[r²SCAN+rVV10] Sr-alloyed rock-salt MgO containing 4 Sr in place of Mg per 16 formula units, one quasi-random cell, stress-free (remark: not checked against measurements): energy relative to 0.75 rock-salt MgO + 0.25 rock-salt SrO = 431.6 meV per formula unit
[r²SCAN+rVV10] a free-standing (-111) film of 5 cation layers cut from monoclinic (P21/c) ZrO2, at +1.5% biaxial strain, bare (remark: not checked against measurements): effective coordination number in cation layer 1 (counted from the surface, mean of both faces) = 5.7, effective coordination number in cation layer 2 (counted from the surface, mean of both faces) = 6.7, effective coordination number in cation layer 3 (counted from the surface, mean of both faces) = 6.7
[DD-RSH-CAM] B3 AlSb, interstitial nitrogen atom (remark: a lower state may be missing; spin-orbit coupling matters here, and is left out; a charge may not be stable; this method missed its lab check): transition level above valence band (+1/0) = 0.11 eV, transition level below conduction band (+1/0) = 1.68 eV
[rev-vdW-DF2//r²SCAN+rVV10] (2×1)-reconstructed Si(001) slab with the remaining surface sites capped by Cl atoms, reaction Ge2H6(g) → Ge2H5* + H* (dissociative adsorption) at the two atoms of one dimer (bare Si and bare Si), 2.36 nm² cell (remark: not checked against measurements): adsorption energy before reaction (negative if bound) = -0.78 eV, reaction energy (from the separated reactants to the product) = -2.53 eV
[ωB97M-V//r²SCAN+rVV10] AlMe2Cl adsorbed on fluorinated monoclinic HfO2(001), with 7.6 bridging F per nm², coverage 0.95 per nm², intact (remark: not checked against measurements; one of several forms of this termination; counts from the monomer, though the vapour can be largely dimers; the surface is metastable, as it has a lower form): adsorption energy (negative if bound) = -2.20 eV
[r²SCAN] low-density a-InGaZnO₄ (ρ = 5.53 g/cm³), O atom (bonded to 1 In, 1 Ga and 1 Zn; 3.57 Å from the defect) at interstitial H (charge -1; as H on metal; nearest metals Zn at 1.7 Å, Zn at 1.7 Å, Ga at 3.3 Å, Zn at 3.5 Å and In at 3.7 Å) (remark: not checked against measurements; a learned potential made the glass; usually not the lowest form at this charge; without the cell's charged background, about 0.2 eV higher per unit of positive charge; with the core hole its sign may differ): initial-state O 1s binding-energy shift (relative to its element's mean in the defect-free film) = -0.26 eV, initial-state O 1s binding-energy shift (relative to the same atom without the defect) = 0.00 eV
[r²SCAN] interstitial C atom close to the interface between SiO₂ and 4H-SiC(112̄0), 2.2 Å into the amorphous SiO2 from interface 1, bonded to 1 O + 1 Si at charge +2, bonded to 1 O + 2 Si at charge -2 (remark: one site in one model; one charge is only metastable; includes a wider rearrangement of the stack; the defect moves or rebonds away from this site; the same calculation in HSE06 missed its lab check): transition level above valence band of 4H-SiC (+2/+1) = -0.75 eV
[r²SCAN+rVV10] SiOCH model surface of methylated a-SiO₂ (2.8 Si-CH₃/nm², 1.4 OH/nm²), reaction Ru(chd)(CO)3 → Ru(chd)(CO)2* + CO (Ru(chd)(CO)3 = tricarbonyl(1,3-cyclohexadiene)ruthenium), 1.45 nm² cell (remark: this method missed its lab check on barriers; one patch of a glass that a learned potential made; the slab may have a lower form): activation barrier (from the adsorbed state) = 1.61 eV, transition-state energy (relative to the separated reactants) = 0.92 eV